{"compound": "Li2 Nb1 O6 Ta1", "space_group": "R-3", "system": "-1% biaxial strain in the (0001) plane", "method": "mBJ", "hole mass (harmonic mean over directions) [m_e]": 2.286}
{"compound": "InAlSb2", "space_group": "P3m1", "system": "on the lattice of GaAlSb2", "method": "PBE", "hole mass (harmonic mean over directions) [m_e]": 0.127}
{"compound": "Mg2CdZnS4", "space_group": "I-42m", "method": "PBEsol", "hole mass (harmonic mean over directions) [m_e]": 0.484}
{"compound": "Ge1 Pb2 S3", "space_group": "P3m1", "system": "on the lattice of Pb2GeSe3", "method": "PBEsol", "hole mass (harmonic mean over directions) [m_e]": 0.255}
{"compound": "SrAl2TiO6", "space_group": "R32", "system": "at 1.5 GPa", "method": "r²SCAN", "hole mass (harmonic mean over directions) [m_e]": 1.334}
{"compound": "Ba3 Hf1 O9 Ti2", "space_group": "Amm2", "system": "+2.4% uniaxial strain along [001]", "method": "optB88-vdW", "remark": "doubtful", "hole mass (harmonic mean over directions) [m_e]": 1.287}
{"compound": "ordered Ga0.5Al0.5N", "space_group": "P3m1", "system": "+3% biaxial strain in the (0001) plane", "method": "r²SCAN", "hole mass (harmonic mean over directions) [m_e]": 0.593}
{"compound": "Br6 Cs1 Ge2 K1", "space_group": "Pm", "method": "rev-vdW-DF2", "remark": "doubtful", "hole mass (harmonic mean over directions) [m_e]": 2.594}